First-principles data

Q: What does r²SCAN+rVV10//rev-vdW-DF2 give for Ru(CH<sub>3</sub>)Cl(CO)<sub>3</sub>* + H* → RuCl(CO)<sub>3</sub>* + CH<sub>4</sub>* on Ru(0001) (remark: the same calculation in rev-vdW-DF2 missed its lab check; a much lower path may exist)?
A: The reaction barrier referenced to the separately adsorbed reactants is 1.34 eV.

Task: estimate the r²SCAN+rVV10//rev-vdW-DF2 result for the reaction Al(CH3)2* + MoO2Br2* → Al(CH3)2Br* + MoO2Br* on Mo(111) (remark: the same calculation in rev-vdW-DF2 missed its lab check; the barrier may be too low, as DFT didn't follow the whole path).
Answer: reaction barrier referenced to the separately adsorbed reactants 0.67 eV